Simulation summary

Within r2SCAN, CoFe₄Ta (space group F-43m) is found to have a magnetic moment at the Ta site of -0.67 μB, a magnetic moment at the Fe site of 2.38 μB and a magnetic moment at the Co site of 1.93 μB. Within r2SCAN, Au₄IrRh₃La₈ (space group R-3m) is found to have a density of states at the Fermi energy including spin-orbit interaction of 0.43 per eV per atom. Within r2SCAN, ZnAuBa (space group Immm) is found to have a maximum ρλ over the transport axes of 20.7 ×10⁻¹⁶ Ω m². Within r2SCAN, Al₃Co₂La (space group Cmcm) is found to have an average volume of lanthanum atoms by Bader partitioning of 23.2 Å³, an average volume of cobalt atoms by Bader partitioning of 22.7 Å³ and an average volume of aluminum atoms by Bader partitioning of 11.1 Å³.